First-principles data

crystal; symmetry; case; method; remark; adsorption energy per Cl atom relative to ½ Cl2 (negative = bound, no ZPE) [eV]
niobium monoarsenide; I41md; unsupported 1.18-nm-thick nanosheet with (001) faces, made, 8 atomic layers, unlike faces with the top one Nb-terminated, with 8.3 Cl atoms/nm² adsorbed in an ordered layer on the top face; r2SCAN; "not checked against measurements; for the clean film: magnetic here, unlike the bulk, perhaps spuriously"; -3.32
cobalt disilicide; Fm-3m; unsupported 1.23-nm-thick nanosheet with (111) faces, made, 12 atomic layers, both faces Si-terminated and cut 0.77 Å above the next Co layer, with 8.2 Cl atoms/nm² adsorbed in an ordered layer on the top face; RPBE on rescaled r2SCAN geometries; not checked against measurements; -1.61
ruthenium monoaluminide; Pm-3m; unsupported 1.04-nm-thick nanosheet with (100) faces, made, 7 atomic layers, both faces Al-terminated, with 5.6 Cl atoms/nm² adsorbed in an ordered layer on the top face; PBEsol on rescaled r2SCAN geometries; not checked against measurements; -2.45
iridium; Fm-3m; unsupported 1.09-nm-thick nanosheet with (110) faces, made, 8 atomic layers, with 9.5 Cl atoms/nm² adsorbed in an ordered layer on the top face; PBEsol on rescaled r2SCAN geometries; "not checked against measurements; the adsorbed atoms are so close that they probably repel and overlap"; -1.68
nickel monoaluminide; Pm-3m; unsupported 0.72-nm-thick nanosheet with (100) faces, made, 5 atomic layers, both faces Al-terminated, with 6.1 Cl atoms/nm² adsorbed in an ordered layer on the top face; PBEsol on rescaled r2SCAN geometries; not checked against measurements; -2.68
molybdenum; Im-3m; unsupported 0.73-nm-thick nanosheet with (111) faces, made, 8 atomic layers, with 5.8 Cl atoms/nm² adsorbed in an ordered layer on the top face; PBEsol on rescaled r2SCAN geometries; not checked against measurements; -3.15